Computed values

Within DFT (PBEsol), the (100) surface of Y2Rh2Au [P4/mbm] (7.1 Å film) is found to have a surface energy γ of 1.61 J/m^2.

the (100) LaScRhSi$_2$ surface [I$\bar{4}$m2, No. 119] (slab thickness = 6.2 Å) was studied in r2SCAN meta-GGA, where its surface energy γ equals 1.65 J/m^2.